Computed values

We ran DFT-r2SCAN on Rh2PtSn (R-3m) and found that its mean atomic volume is 15.5 Å^3/atom. When Mg2CdZnTe4 (I-4) is calculated with DFT-r2SCAN, the mean atomic volume is 32.9 Å^3/atom. When LuN₂Ti₂ (Immm) is calculated with DFT-r2SCAN, the mean atomic volume is 13.1 Å^3/atom. When Bi₃Rh (Im3̄) is calculated with r2SCAN+rVV10, the mean atomic volume is 28.2 Å^3/atom.